crystal	space group	case	theory	remark	total energy per atom referenced to zero strain [meV atom⁻¹]	half-trace of the in-plane stress tensor (compression negative) [GPa]
BaCa2Sn	Cmcm	+1.6% biaxial strain in the (001) plane, other dimensions held	MACE-MPA-0 (machine-learned potential)	doubtful: it relaxed to a cell whose proportions differ from the given one's by over 8%	3.601	0.863
Ta₄AlW₅	No. 123	-2.4% biaxial strain in the (100) plane	EAM (force field)	-	18.75	-7.338